1. cubic AlNiSc4 (No. 216), pair: Al Ni: a learned potential, in random cells that it relaxed and DFT didn't ordering energy by a learned potential, in cells that it relaxed and DFT didn't 37 meV per atom
2. cubic AlCo4Mn3 (No. 229), pair: Al Mn: a learned potential, in random cells that it relaxed and DFT didn't ordering energy by a learned potential, in cells that it relaxed and DFT didn't 4 meV per atom
3. TbMgAg (P-62m), pair: Ag Mg: a learned potential, in random cells that it relaxed and DFT didn't ordering energy by a learned potential, in cells that it relaxed and DFT didn't 116 meV per atom
4. chalcopyrite SnMgSb2, pair: Mg Sn: a learned potential, in random cells that it relaxed and DFT didn't ordering energy by a learned potential, in cells that it relaxed and DFT didn't 58 meV per atom